DFT results

r2SCAN on r2SCAN+rVV10 geometries gives a freestanding (001)-oriented ZrO2 thin film 6 cation layers thick, cut from the ferroelectric orthorhombic Pca2_1 phase (polar axis c, 1×2 cell, with 2 × (OH⁻ added on the positive face and H⁺ added on the negative face), doped with 2 N for O and 1 O vacancy per 53 Å² cell, dopants in the outermost cation layer at the polarization's positive face) (remark: not checked against measurements; includes a lasting rearrangement of the host) a solution energy (taking up NH3 and giving off H2O) of 2.091 eV per N.